First-principles data

compound; system; method; result
INT2 for Si–O bond cleavage in SiF3-OSiF3 (SiO2 cluster model) by aqueous HF2⁻; "3 further explicit waters, etchant at 1 mol/L, associative path; at this point: adduct"; B3LYP-D4/C-PCM; length of the Si–O bond to the leaving group 1.752 angstrom
first transition state in the aqueous cleavage of the Si-O bond of Si(CH3)2(OH)-OSi(OH)3 (a cluster model of a low-k organosilicate) by water (helped by H3PO4); "3 further explicit waters, etchant at 1 mol/L, associative path; at this point: Si-O forms and H transfer"; B3LYP-D4/C-PCM; "length of the Si–O bond to the leaving group 1.897 angstrom; magnitude of the imaginary wavenumber 124 1/cm; r(Si–O, forming) 2.178 angstrom; angle θ between the incipient bond and the bond to the leaving group (LG) 177 deg"